DFT results

Q: What does DFT (r2SCAN) give for Al3RhS6 [R-3]?
A: The frequency of the strongest IR mode is 361 cm-1, the I_IR of the strongest band is 3011 km/mol, the summed IR intensity ΣI_IR is 5997 km/mol and the ω_LO,max is 438 cm-1.

Task: estimate the DFT (r2SCAN) result for Ba2CaB6O12 [R-3].
Answer: vibrational free energy at 50 K 106 meV atom⁻¹, vibrational free energy at 100 K 105 meV atom⁻¹, vibrational free energy at 200 K 96 meV atom⁻¹, vibrational free energy at 298 K 81 meV atom⁻¹, vibrational free energy at 600 K 7 meV atom⁻¹ and vibrational free energy at 1000 K -140 meV atom⁻¹

Q: What does DFT (r2SCAN) give for ZnGeF6 [R-3]?
A: The Zn RMS displacement per axis at 0 K is 0.043 Å, the Ge RMS displacement per axis at 0 K is 0.036 Å and the F RMS displacement per axis at 0 K is 0.062 Å.

Q: What does DFT (r2SCAN) give for BaPH [R3m]?
A: The √⟨u_c²⟩ of Ba at 298 K is 0.111 Å, the u_rms of Ba perpendicular to c at 298 K is 0.111 Å, the √⟨u_c²⟩ of P at 298 K is 0.115 Å, the u_rms of P perpendicular to c at 298 K is 0.118 Å, the √⟨u_c²⟩ of H at 298 K is 0.143 Å and the u_rms of H perpendicular to c at 298 K is 0.222 Å.

Task: estimate the r2SCAN+SOC result for free carriers (electrons) in Y3NbO7 [C222_1].
Answer: thermopower at 900 K for a doping level of 1e+18 cm⁻³ -750 μV K⁻¹, thermopower at 900 K for a doping level of 1e+19 cm⁻³ -552 μV K⁻¹, thermopower at 900 K for a doping level of 1e+20 cm⁻³ -355 μV K⁻¹ and thermopower at 900 K for a doping level of 1e+21 cm⁻³ -167 μV K⁻¹

Q: What does DFT (r2SCAN) give for Na2MgGeO4 [Pc] (at a temperature of 600 K)?
A: The median mean free path Λ of thermal energy carriers is 24 nm, the median phonon group velocity (heat-carrying modes) is 3.2 km/s and the median relaxation time of heat-carrying phonons is 5.9 ps.

Q: What does DFT (r2SCAN) give for Cu2SnF8 [C2/m]?
A: The Cu RMS displacement per axis at 0 K is 0.045 Å, the Sn RMS displacement per axis at 0 K is 0.035 Å and the F RMS displacement per axis at 0 K is 0.067 Å.

Q: What does r2SCAN+U give for CoMnTeO6 [P4_2nm]?
A: The √⟨u_c²⟩ of Co at 298 K is 0.053 Å, the u_rms of Co perpendicular to c at 298 K is 0.064 Å, the √⟨u_c²⟩ of Mn at 298 K is 0.049 Å, the u_rms of Mn perpendicular to c at 298 K is 0.054 Å, the √⟨u_c²⟩ of Te at 298 K is 0.046 Å and the u_rms of Te perpendicular to c at 298 K is 0.049 Å.

Q: What does r2SCAN+U and HSE06 give for Bi3MnO7 [Pm] (remark: signs depend on the cell's orientation)?
A: The piezoelectric charge constant (d11) is 10.4 pC/N, the piezoelectric charge constant (d12) is 5.9 pC/N, the piezoelectric charge constant (d13) is -1.3 pC/N, the piezoelectric charge constant (d15) is 10.6 pC/N, the piezoelectric charge constant (d24) is 11.8 pC/N and the piezoelectric charge constant (d26) is 10.0 pC/N.

Q: What does HSE06+SOC give for free carriers (electrons) in CsSb(PO4)2 [P-3]?
A: The thermopower at 900 K for a doping level of 1e+18 cm⁻³ is -644 μV K⁻¹, the thermopower at 900 K for a doping level of 1e+19 cm⁻³ is -446 μV K⁻¹, the thermopower at 900 K for a doping level of 1e+20 cm⁻³ is -251 μV K⁻¹ and the thermopower at 900 K for a doping level of 1e+21 cm⁻³ is -71 μV K⁻¹.

Task: estimate the r2SCAN+rVV10 result for ordered MgTe0.25Se0.75 [R3m].
Answer: dν/dP of the highest-wavenumber mode 8.2 cm-1/GPa, Grüneisen parameter of the highest-frequency mode 1.16, min. Grüneisen γ (modes ≥ 50 cm-1) -1.5 and bulk modulus B 47 GPa

Task: estimate the DFT (r2SCAN) result for NiV4S8 [C2/m] (remark: has imaginary modes).
Answer: largest imaginary phonon frequency -293 cm-1

Q: What does DFT (r2SCAN) give for Ag2AlF5 [Immm]?
A: The Ag RMS displacement per axis at 298 K is 0.124 Å, the Al RMS displacement per axis at 298 K is 0.091 Å and the F RMS displacement per axis at 298 K is 0.129 Å.

Task: estimate the DFT (r2SCAN) result for SmAuAl [Pnma].
Answer: resistivity at 300 K with current parallel to a 83 uOhm cm, b-axis resistivity at 300 K 38 uOhm cm and c-axis resistivity at 300 K 74 uOhm cm

Q: What does r2SCAN and HSE06 give for ZnRuTaO6 [P4_2nm]?
A: The largest longitudinal piezoelectric stress constant is 0.61 C m⁻², the largest longitudinal piezoelectric charge coefficient is 3.4 pC/N, the highest piezoelectric d constant for shear deformation is 6.2 pC/N, the absolute hydrostatic piezoelectric constant d_h is 2.5 pC/N, the highest longitudinal piezoelectric coefficient g is 11.2 mV m/N and the square of the maximum thickness-mode electromechanical coupling factor is 0.4 %.

Q: What does DFT (r2SCAN) give for Gd3BiO7 [P-1]?
A: The mean vibrational wavenumber of the Gd sublattice is 133 cm-1, the mean vibrational wavenumber of the Bi sublattice is 162 cm-1 and the mean vibrational wavenumber of the O sublattice is 391 cm-1.